{"compound": "Ta-decorated Σ3(110) twist GB in bcc-Mo", "system": "substituting for Mo, 2.37 solute atoms per nm²", "method": "PBEsol + Landauer transport", "remark": "the same calculation in r2SCAN missed its lab check on pure metals' clean boundaries; the solute hardly binds there; the solute's site lies off the boundary plane; may not be converged", "specific resistance added to the clean boundary's [fΩ m²]": 0.044, "specific resistance [fΩ m²]": 0.785, "mean electron reflection probability [%]": 48.5, "Landauer conductance per area [×10¹⁵ S/m²]": 0.6174}
{"compound": "methylated silica glass (SiCOH) with three Si atoms for every two methyl groups (simulation cell Si₂₇C₁₈O₄₅H₅₄)", "system": "reaction Si-O + H2 → Si-H + H-O of one molecule with one Si-O bond, at one 1.64 Å bond picked as typical, with the attacked Si bonded to 3 O and 1 C, and the leaving O to 2 Si at an angle of 138° to the bond", "method": "rev-vdW-DF2 on r2SCAN+rVV10 geometries", "remark": "the same calculation in r2SCAN+rVV10 missed its lab check on reaction energies; the glass is a bond-switching model", "reaction energy (from the free gas and the empty glass, negative if favourable) [eV]": 1.09}